First-principles data

trigonal diniobium nitride in P-31m, #162, Pt replacing N, the lowest of the inequivalent sites, rich limits set by the pure elements or spontaneous vacancies, ignoring other compounds | PBEsol on r2SCAN geometries (remark: not checked against measurements) | solution energy of Pt under Nb-rich conditions, relative to bulk Pt: 3.97 eV | solution energy of Pt under N-rich conditions, relative to bulk Pt: 7.18 eV
low-density amorphous InGaZnO4 (4.75 g/cm³), O atom (neighbours Ga at 1.80 Å (which has 4 O), In at 2.17 Å (5 O), In at 2.29 Å (5 O)), defect-free, quenched sample 6, 1 eV broadening, energy scale calibrated to ZnO's measured peak | LAK with a full core hole on r2SCAN geometries (remark: such values missed their lab check; a learned potential made the glass) | O K-edge absorption onset at a cross section of 0.25 Mb: 531.03 eV | spectral centroid E_c of the oxygen K-edge absorption in the range 528 to 548 eV: 538.37 eV | energy of the 1st of 4 peaks in the oxygen K-edge X-ray absorption spectrum: 532.6 eV | energy of the 2nd of 4 peaks in the O K-edge XANES: 535.2 eV | energy of the 3rd of 4 peaks in the O K-edge XAS spectrum: 538.6 eV | photon energy of the 4th of 4 absorption maxima at the oxygen K edge: 543.7 eV
single Cl-for-O substitution in an amorphous oxide with cation composition In:Ga:Zn = 3:1:1, at an O site originally bonded to In at 2.06 Å, In at 2.06 Å, In at 2.17 Å | HISS (remark: a learned potential made the glass; not checked against measurements; one site in one model) | ΔE for filling V_O with ½Cl2 (q = 0 → +1, E_F = E_CBM, negative if favorable): -1.96 eV
the reaction HCO* → CO* + H* on Al/Cu-terminated θ-CuAl2(101) | harmonic transition-state theory on optB88-vdW//rev-vdW-DF2 (remark: the same calculation in rev-vdW-DF2 missed its lab check on barriers) | common logarithm of the rate constant of the back reaction in s⁻¹ per site, at 300 °C and unit coverages: 7.1
gaseous PMe2Ph, name: dimethyl(phenyl)phosphine | G0W0@ωB97X-D3(BJ)//ωB97X-D3(BJ) (remark: not checked against measurements) | binding energy of occupied level 16 counted down from the HOMO, degenerate levels counted once: 22.4 eV | binding energy of occupied level 17 counted down from the HOMO, degenerate levels counted once: 23.1 eV | binding energy of occupied level 18 counted down from the HOMO, degenerate levels counted once: 23.5 eV | binding energy of occupied level 19 counted down from the HOMO, degenerate levels counted once: 24.1 eV | binding energy of occupied level 20 counted down from the HOMO, degenerate levels counted once: 26.3 eV
polar orthorhombic (Pca21) Hf0.5Zr0.5O2 with Sr on 6.25% of the cation sites and Ta on 12.5% of the cation sites, stress-free, one quasi-random Hf13Zr13Ta4Sr2O64 cell, uniform polarization reversal with oxygen crossing the cation planes, through Pbcm | r2SCAN+rVV10 (remark: not checked against measurements) | ferroelectric switching barrier: 142.6 meV per formula unit | energy of the switched state relative to the initial state, with the dopant sites unchanged: -0.2 meV per formula unit | half of the polarisation reversal 2P_s along the c-axis: 72.8 μC/cm²
the reaction Ru(acac)3* → Ru(CH3C(O)CC(CH3)O)(acac)2* + H* on Al-terminated RuAl(100) precovered with 14.9 Al per nm², 1.61 nm² cell, acac: acetylacetonate | harmonic transition-state theory on r2SCAN+rVV10//rev-vdW-DF2 (remark: the same calculation in rev-vdW-DF2 missed its lab check on clean surfaces' barriers; the barrier may be far too high, as the path may not begin at the reactant's lowest pose; the layer is metastable; the barrier may be too low, as DFT didn't follow the whole path; may be too fast, as any rise to the separated fragments isn't counted) | log10(k_f/s⁻¹) at 200 °C: -1.4 | log10(k_f/s⁻¹) at 300 °C: 1.3 | log10(k_f/s⁻¹) at 400 °C: 3.2 | log10 of the fraction of gas-phase collisions with the surface that lead to reaction at 300 °C: 0.0
wurtzite gallium(III) nitride in P63mc, #186, In–Fe complex (In_{Ga}–Fe_{Ga}), charge 0, spin 5/2, about Cs symmetry, nucleus: Ga with 4 N at 1.94 to 1.95 Å, 3.15 Å from the atom with the most spin, mean of 2 alike | HSE06 (remark: the isotropic part lacks core polarization) | principal value of A(⁶⁹Ga) closest to zero: 5.02 MHz | intermediate-magnitude principal value of the ⁶⁹Ga hyperfine tensor: 5.78 MHz | largest-magnitude principal value of the ⁶⁹Ga hyperfine tensor: 8.26 MHz
H at an interstitial site in amorphous In-W oxide (In:W = 14:1 at. ratio), mean over sites | DD-PBE0 (remark: a learned potential made the glass; not checked against measurements; single trapped electrons weren't searched, and may be lower in hybrids; some of its traps are shallow in r2SCAN, and may ionise in a larger cell) | E_CBM - E(-1/+1): -0.56 eV | depth of the ε(+1/-1) transition level below the CBM, after any downhill hop at each charge: -0.57 eV
rearranged form of fluorinated β-Ga2O3(010), with terminal F and bridging F, recoil ejection of O from the surface, kick 50° from the outward normal at a random open azimuth to the O atom, which has 3 O-Ga bonds to the surface and lies 1.75 Å below the highest atom, 1.37 nm² cell at 0 K, one trajectory after a recoil of 12.45 eV | r2SCAN molecular dynamics | outward z-displacement of O at time 6.87 fs: 0.53 Å | outward z-displacement of O at time 14.79 fs: 1.03 Å | outward z-displacement of O at time 25.26 fs: 1.56 Å | outward z-displacement of O at time 36.03 fs: 2.04 Å | outward z-displacement of O at time 48.69 fs: 2.52 Å | outward z-displacement of O at time 66.17 fs: 3.06 Å
substitutional C on the Si site near the SiO2/4H-SiC(11-20) interface, 2.0 Å into the amorphous SiO2 from interface 2, at a site bonded to 1 C + 3 O | TASK (remark: one site in one model; one charge is only metastable; includes a wider rearrangement of the stack; not converged with the cell's size; its depth differs with its charge; the same calculation in HSE06 missed its lab check) | ε(0/-1) − E_VBM, 4H-SiC: 3.38 eV
gas-phase dissociative electron attachment e⁻ + GaCl2(NEtMe) → GaCl2 + NEtMe⁻ | CCSD(T)//ωB97X-D3(BJ) (remark: not checked against measurements) | thermodynamic energy threshold E_thr at 0 K: 2.70 eV